Computed values

- HfLa₃Pd₁₂ (Im-3m): r²SCAN elastic shear modulus 54 GPa, Young's modulus (Y) 142 GPa
- HfTi2Sb (P42/mmc): r²SCAN, from the Fermi surface average unscreened plasma frequency 3.03 eV
- HgMgTe₂ (R3m), temperature: 300: Boltzmann equation in PET-MAD, on a structure that the potential relaxed and DFT didn't relative weight of the Wigner coherence term in κ_lat at 300 K (BTE with an ML interatomic potential) 3.00 %, 4-phonon scattering normalised by total scattering for heat-transporting modes at 300 K (phonon Boltzmann equation, MLFF) 34.0 %, phonon mean free path at 50% cumulative lattice thermal conductivity at 300 K (BTE, machine-learning potential) 40.2 nm, lattice contribution to the a-axis thermal conductivity at 300 K (MLFF + BTE) 2.35 W/m·K, lattice thermal conductivity κb at 300 K from BTE calculations with an ML potential 2.35 W/m·K, lattice thermal conductivity along the c axis at 300 K (BTE, MLIP) 1.97 W/m·K
- BrIPtTe (P2₁/m): HSE06 theoretical direct band gap 0.95 eV
- (113) Bi₄La₂Zn surface (P-4m2): r²SCAN vacuum work function 4.02 eV
- AlGe₃Ni₄ (R3): r²SCAN theoretical bandgap energy 0.00 eV
- O₃Rb₂Sn₂ (Pnma): r²SCAN+rVV10 theoretical density 4.43 g/cm^3, formation energy ΔEcp relative to the most competing phases 15 meV per atom, cohesive energy of the solid 4.05 eV per atom
- MgHfO3 (R-3): DD-RSH-CAM with spin-orbit coupling theoretical bandgap energy 8.27 eV